Cu3Pt (space group Pm-3m), (100) surface, L12 structure, 18.4 Å slab, relaxed in the 1×1 cell, cut between atomic planes 1.84 Å apart, with Cu and Pt outermost on one side and Cu on the other, on the side cut with Cu outermost, for the outermost Cu atom; r2SCAN; outward displacement from the bulk site -0.05 Å; lateral displacement from the bulk site 0.00 Å; Bader charge 0.11 e; shortest Cu-Pt distance 2.554 Å
NiAl (space group Pm-3m), kink in the step along [1-11] on the (110) surface, unreconstructed, from the vicinal (10 7 -2) surface with kinks 11.6 Å apart and terraces 8.5 Å wide, the sort of kink that has 0.5 more Al atoms than the crystal and its terraces would have, mean over the Ni atoms with 8 neighbours within 2.98 Å; PBEsol; outward displacement from the bulk site (normal to the vicinal surface) -0.22 Å; mean change in its bond lengths from the bulk -3.7 %; centre of its occupied d states (relative to the Fermi level) -1.83 eV
hexagonal Zr (space group P63/mmc), (10-10)-oriented surface, 16.9 Å thick slab, relaxed (1×1) surface, cleaved between atomic layers 1.87 Å apart, Zr atom 0.88 Å below the topmost atom; r2SCAN (remark: r2SCAN probably overstates the clean faces' magnetism); outward displacement from the bulk site -0.06 Å; lateral displacement from the bulk site 0.00 Å; shortest Zr-Zr distance 3.152 Å; atomic magnetic moment 0.12 μB
hexagonal AlN (space group P63mc), (10-14)-oriented surface, wurtzite, 18.1 Å slab relaxed in the 1×1 cell, cleaved between planes 0.38 Å apart, Al-terminated on both faces, N atom 0.37 Å below the outermost atom on one face; r2SCAN (remark: the clean faces are a reconstruction, which may need heat to form; may depend on the slab's thickness); outward displacement from the bulk site 0.00 Å; lateral displacement from the bulk site 0.05 Å; Bader charge -2.34 e; shortest N-Al distance 1.812 Å; atomic magnetic moment 0.00 μB
cubic Co (space group Fm-3m), open [11-2] step on the (111) surface, 9-fold coordinated Co atom (neighbors within 2.94 Å) on the stepped (132) surface with 4.9 Å wide terraces and unreconstructed single-layer steps; PBEsol; outward displacement from the bulk site (normal to the vicinal surface) -0.05 Å; mean change in its bond lengths from the bulk -1.2 %; centre of its occupied d states (relative to the Fermi level) -2.13 eV; atomic magnetic moment 1.72 μB
NiSi2, open [11-2] step on the (111) surface, bulk-terminated fluorite, vicinal (597) with 13.3 Å wide terraces capped by a full Si-Ni-Si triple layer, one-triple-layer-high step, step termination ranked third by PBEsol energy with chemical potentials midway between their limits, lowest-coordinated atom 4-fold Ni, Si-poor by 1 atom per step repeat, mean over Si sites with 6 neighbours inside 2.80 Å; PBEsol; outward displacement from the bulk site (normal to the vicinal surface) -0.13 Å; mean change in its bond lengths from the bulk -2.0 %
CoSi2, open [11-2] step on the (111) surface, fluorite type, unreconstructed, terraces terminated by a complete Si-Co-Si triple layer, single-layer step, from the vicinal (597) surface with 13.2 Å terraces, second-lowest-energy edge termination in PBEsol at mid-range chemical potentials, least-coordinated atom Si with 5 neighbours, stoichiometric, averaged over Co atoms with 7 neighbours within 2.76 Å; PBEsol; outward displacement from the bulk site (normal to the vicinal surface) 0.02 Å; mean change in its bond lengths from the bulk -0.5 %; centre of its occupied d states (relative to the Fermi level) -2.19 eV